- SiGe (F-43m) with Mn on 6.25% of the Ge sites (1.5×10²¹ cm⁻³), ordered alloy, periodic array of neutral dopants, at the undoped r2SCAN lattice, no spin-orbit coupling: TASK on r2SCAN geometries (remark: not checked against measurements; its carriers are neither clearly free nor bound; the valence band edge is ill-defined) Mn d-band center (minority spin, in the conduction band) relative to the valence band maximum 2.04 eV, minority-spin Mn d resonant band minimum in the conduction band relative to the VBM 0.93 eV, top of the minority-spin Mn d level in the conduction band above the valence band edge 3.76 eV, filling of the minority-spin CB level with Mn d character 0.0 %, percentage of the minority-spin Mn d level in the conduction band residing on the Mn atom 51 %